Compound & Case & Theory & Remark & Calculated first moment of the majority-spin Mn d-derived in-gap band, measured from the VBM [eV] & Calculated majority-spin in-gap Mn d level, bottom relative to E_VBM [eV] & Calculated top of the majority-spin-channel Mn d defect band in the gap, referenced to the VBM [eV] & Occupancy of the majority-spin in-gap Mn d level [%] & Percentage of the majority-spin Mn d level in the gap residing on Mn [%] \\
\hline
Mn-substituted 4H-SiC (P63mc, 6.25% of C atoms replaced, dopant density 3.0×10²¹ cm⁻³) & ordered neutral dopant array, h-type site with 4 silicon neighbours, undoped r2SCAN cell, mirror (m) site symmetry, no spin-orbit coupling & TASK on r²SCAN geometries & not checked against measurements; another form is close in energy, and other methods may prefer it & 0.61 & -1.06 & 1.51 & 100 & 70 \\